compound & symmetry & case & theory & result \\
\hline
trigonal Hf1 Nb1 S4 & P-3m1 & Ta on the Nb site, 1 in every 4 substituted & r2SCAN+rVV10 & N(E) within ~0.4 eV of EF 0.332 states/eV per atom \\
ZrTiO4 & I-4m2 & - & DFT (PBE) & average volume per atom 13.1 Å^3/atom \\